Computed values

With r2SCAN+rVV10//rev-vdW-DF2, we obtain for the reaction SiH4* → SiH3* + H* on Ni-terminated δ-Ni2Si(100) (axes b < a < c) precovered with 1.9 (EtCp) per nm² (1.57 nm² cell) (remark: the same calculation in rev-vdW-DF2 missed its lab check on clean surfaces' barriers) an E_a,rev (from separately adsorbed products) of 0.01 eV and an E_TS relative to the gas-phase reactant of -1.49 eV. With r2SCAN+rVV10, we obtain for the reaction Hf* + 4 F* + 4 HBr(g) → Hf vacancy + HfBr4(g) + 4 HF(g) at a top Hf atom (originally bonded to already come out onto the surface, 6.3 Å from its site, and has 6 F) on fluorinated monoclinic HfO₂(-111) surface at a F coverage of 18.3 nm⁻² (in a rebuilt form of the surface, 1.31 nm² cell) (remark: this method missed its lab check on which materials etch; the surface has many rebuilt forms, and lower ones may exist; the surface is metastable, as it has a lower form) a ΔE_rxn per atom removed (overall reaction) of 3.61 eV. Calculations on clean, flat fcc Cu(511) surface (primitive surface cell) with PBEsol + Boltzmann transport (remark: the same calculation in r2SCAN missed its lab check) yield a complement of the specularity parameter, 1 - p (0 for specular scattering) of 0.501, a dρ/d(1/t) per surface in the thick-film limit, averaged over transport directions of 6.03 μΩ cm nm, a thickness-normalised excess resistivity Δρ·d for one surface of a thick film, current in the [01-1] direction of 4.05 μΩ cm nm, a thickness-normalised excess resistivity Δρ·d for one surface of a thick film, current in the [2-5-5] direction of 8.00 μΩ cm nm, a diffuse scattering fraction 1 - p before relaxation (0 for specular scattering) of 0.513 and a Δρ·d per surface, thick-film limit, p = 0 of 12.03 μΩ cm nm. With r2SCAN on HSE06 geometries, we obtain for interstitial ruthenium (Ruᵢ) in diamond cubic silicon (Fd-3m, cubic) (charge 0, spin 1, about Td symmetry, nucleus: Si with 4 Si at 2.33 to 2.35 Å, 4.79 Å from the atom with the most spin, mean of 4 alike) a Voronoi atomic spin population ρ of 0.002 electrons. With rev-vdW-DF2//r2SCAN+rVV10, we obtain for the reaction Ru(chd)(CO)3 → Ru(chd)(CO)2* + CO* (Ru(chd)(CO)3 = tricarbonyl(1,3-cyclohexadiene)ruthenium) on bare TiN(100) (1.16 nm² cell) (remark: r2SCAN+rVV10 missed its lab check on barriers) a barrier height measured from the adsorbed state of 0.64 eV and an E_TS − E(separated reactants) of -0.46 eV. With transition-state theory on optB88-vdW//r2SCAN+rVV10, we obtain for the reaction O-H* + HfCp2Me2 → O-Hf(C5H5)2Me* + CH4 (HfCp2Me2 = bis(cyclopentadienyl)dimethylhafnium) at a full inhibitor layer of bis(dimethylamino)dimethylsilane (bound by SiMe2(NMe2)2 + H* → SiC4H12N* + C2H7N; 1.7 per nm²) on amorphous HfO2 with 6.7 OH per nm² (1.19 nm² cell, gas at 10 Pa) (remark: not checked against measurements; one patch of a glass that a learned potential made; with estimated vibrations) an Arrhenius parameter E_a for the rate constant from the adsorbed state at 250 °C of 1.96 eV, a log10 of the rate constant from the adsorbed state in s⁻¹ at 250 °C of -7.6, a log10 of the back-reaction rate constant in s⁻¹ at 250 °C of -8.7 and a log10 of the reaction probability per impingement at T = 250 °C of -18.6. With HSE06 (relaxed in HSE06), we obtain for O-site F in amorphous In-Zn mixed oxide ([In]:[Zn] = 5:1) (at an O site originally bonded to Zn at 1.93 Å, In at 2.10 Å, In at 2.14 Å) (remark: a learned potential made the glass; not checked against measurements; one site in one model) an O vacancy filling energy relative to ½F₂ (q = 0 empty, q = +1 filled, E_F at the CBM, negative if exothermic) of -5.34 eV and an O vacancy filling energy relative to ½F₂ (q = +2 empty, q = +1 filled, E_F at the CBM, negative if exothermic) of -3.92 eV. With LC-ωPBE, we obtain for a Si dangling bond (back-bonded to two Ge and one Si) near the HfO₂/SiO₂/Si₀.₇₅Ge₀.₂₅(001) interface with Si₀.₇₅Ge₀.₂₅ strained to Si (0.6 Å into the Si0.75Ge0.25 from interface 4, the lower (001) face of Si0.75Ge0.25 against SiO2, total charge 0, reaction: Si• + NH3 → Si-NH2 + H) (remark: one path at one site in one model; the bonds that change differ from those named; the released atom ends up bonded, not free; not checked against measurements) a forward activation energy of 1.47 eV, a reverse reaction barrier of 0.66 eV and a reaction energy ΔE_r (E_FS − E_IS) of 0.81 eV. Calculations on an O atom (neighbours Zn at 1.98 Å (which has 5 O), In at 2.19 Å (5 O), In at 2.24 Å (6 O), In at 2.37 Å (6 O); 2.38 Å from the defect) at an O vacancy (charge +2; the missing O was bonded to 2 In and 1 Zn; nearest metals In at 2.1 Å, Zn at 2.2 Å, In at 2.6 Å, In at 3.3 Å and In at 3.4 Å) in amorphous In-Ga-Zn oxide (In:Ga:Zn = 10:1:1) with r2SCAN (remark: such values missed their lab check; a learned potential made the glass) yield a NQCC C_Q for ¹⁷O of 3.66 MHz and an electric field gradient asymmetry parameter of 0.83. Calculations on the initial uptake of HfCl4 after the inhibitor bis(dimethylamino)dimethylsilane (100 Pa; a full layer wherever it stays) on clean Mo(110) surface versus an a-SiO₂ surface with 4.1 OH groups per nm² (precursor at 10 Pa) with transition-state theory on r2SCAN+rVV10 (no better than guessing on published processes) (remark: this method missed its lab check on sticking probabilities; first steps on ideal surfaces, not a film's selectivity; one patch of a glass that a learned potential made; the slab has a lower form; this approach missed its lab check on selectivity; uptake on Mo(110) is rough; uptake on SiO2 is rough) yield a log10 of the Mo(110)/SiO₂ uptake rate ratio at 150 °C of -6.4, a log10 of the Mo(110)/SiO₂ uptake rate ratio at 250 °C of -5.7 and a log10 of the Mo(110)/SiO₂ uptake rate ratio at 350 °C of -4.9. Calculations on a Zn atom (bonded to 5 O at 1.91 to 2.27 Å) in amorphous InGaZnO₄ quenched at 3 K/ps (defect-free, quenched sample 8) with r2SCAN with semicore states (remark: such values missed their lab check; a learned potential made the glass) yield a C_Q (e²qQ/h) of ⁶⁷Zn of 16.8 MHz. Calculations on GaMe3 adsorbed on bare β-Si3N4(0001) (coverage 0.67 per nm², reacted: split into Ga (on N) and 3 × CH3 (on Si), 3 Ga-C bonds opened) with r2SCAN+rVV10 (remark: the surface is metastable, as it has a lower form) yield a nonlocal dispersion contribution to the adsorption energy of -0.57 eV.